compound & symmetry & case & method & mean electron effective mass [m_e] \\
\hline
orthorhombic cadmium aluminate (CdAl$_2$O$_4$) & Imma & +4.5% (001) biaxial strain & r²SCAN & 0.30 \\
CsCl-type CsBr & Pm-3m & -2.4% biaxial strain in the (110) plane & TPSS & 0.32 \\